First-principles data

formula	case	method	remark	core-level Hf 4f7/2 binding-energy shift (relative to the substrate's own line) [eV]
OH-terminated m-HfO2(-111) (terminal OH: 2.3 nm⁻², bridging OH: 2.3 nm⁻²)	surface Hf atom (bonded to 6 O, and to O of the adsorbate; 1.8 Å below the adsorbate-free surface's top heavy atom) beside the adsorbed product of the step O-H* + O-Ti(OiPr)3* → (O)2Ti(OiPr)2* + iPrOH (earlier: Ti(OiPr)4 binds at O-H and loses OiPr as iPrOH), areal coverage of 0.76 per square nanometer	HSE06 ΔSCF on r2SCAN+rVV10 geometries	its lab check passed, but had no case like this; the product may have lower forms; less sure for a transition metal in a compound	0.10